- pristine RuAl(110), F atom (bonded to C; one of 6 alike) of intact adsorbed hexafluorobutadiene, surface concentration Γ = 1.00 nm⁻²: r²SCAN on r²SCAN+rVV10 geometries (remark: at best metastable, as a reacted form is lower) Bader effective charge of fluorine in the ground state -0.67 e, net Bader charge of the core-ionized fluorine atom, core-hole charge included 0.03 e, number of electrons gained by the adsorbate on core-hole formation from Bader analysis, which overestimates the charge transfer 0.64, spread of initial-state F 1s binding-energy shifts over like sites (maximum minus minimum) 0.14 eV
- (2×2)-O_hcp/Ru(0001) at θ_O = 0.25, F atom (bonded to Ru of the surface; one of 3 alike) of reacted ClF3 (split into Cl (on Ru) and 3 × F (on Ru)), surface concentration Γ = 0.99 nm⁻²: r²SCAN on r²SCAN+rVV10 geometries (remark: other products may be lower) Bader effective charge of fluorine in the ground state -0.59 e, net Bader charge of the core-ionized fluorine atom, core-hole charge included 0.01 e, number of electrons gained by the adsorbate on core-hole formation from Bader analysis, which overestimates the charge transfer 0.47
- an extra F atom in amorphous Ta4N5, in one cell, at the most stable site, with nearby atoms Ta 2.08, Ta 2.27, Ta 2.30 Å away: r2SCAN (remark: a most stable site has a host atom moved to another place, and a lower one may have been missed; a learned potential made the glass) AIM charge of F -0.80 e, rough estimate of the partial volume of fluorine -0.9 Å3, maximum atomic displacement in the host (occurring for N) 1.51 Å
- CaF2 (space group Fm-3m, No. 225), pair made of H in an interstitial position and a F vacancy defect, charge 0, atom: F with 4 Ca at 2.35 to 2.36 Å, 2.7 Å from the defect: r2SCAN (remark: the H fills the vacancy) ground-state partial charge on fluorine from Bader analysis -0.85 e, F Bader charge variation ΔQ with respect to the perfect lattice 0.00 e
- TiN(111) covered by 2/3 ML O + 1/3 ML OH, both on the N sites that continue the bulk lattice, F atom (bonded to Ti of the surface; one of 2 alike) of reacted F2 (split into 2 × F (on Ti)), surface concentration Γ = 1.08 nm⁻²: r²SCAN on r²SCAN+rVV10 geometries (remark: an idealized termination; other products may be lower) Bader effective charge of fluorine in the ground state -0.66 e, net Bader charge of the core-ionized fluorine atom, core-hole charge included 0.02 e, number of electrons gained by the adsorbate on core-hole formation from Bader analysis, which overestimates the charge transfer 0.36, spread of initial-state F 1s binding-energy shifts over like sites (maximum minus minimum) 0.10 eV
- Cl/Si(100)-(2×1) (1 ML, one Cl per dimer atom), F atom (bonded to Si of the surface; F-surface Si 1.60 Å) of reacted F2 (split into 2 × F (on Si)), surface concentration Γ = 0.85 nm⁻²: r²SCAN on r²SCAN+rVV10 geometries (remark: other products may be lower) Bader effective charge of fluorine in the ground state -0.84 e, net Bader charge of the core-ionized fluorine atom, core-hole charge included -0.04 e, number of electrons gained by the adsorbate on core-hole formation from Bader analysis, which overestimates the charge transfer 0.21
- hydroxyl-terminated α-Al2O3(0001) at a bridging OH coverage of 15.3 nm⁻², F atom (bonded to Si; accepting an H bond from O; one of 2 alike) of intact adsorbed SiF2, surface concentration Γ = 0.73 nm⁻²: r²SCAN on r²SCAN+rVV10 geometries Bader effective charge of fluorine in the ground state -0.87 e, net Bader charge of the core-ionized fluorine atom, core-hole charge included -0.05 e, number of electrons gained by the adsorbate on core-hole formation from Bader analysis, which overestimates the charge transfer 0.14, spread of initial-state F 1s binding-energy shifts over like sites (maximum minus minimum) 0.10 eV
- α-quartz GeO2 (space group P3121), F on O's site, charge -1, atom: F with 1 Ge at 1.88 Å, part of the defect: r2SCAN ground-state partial charge on fluorine from Bader analysis -0.79 e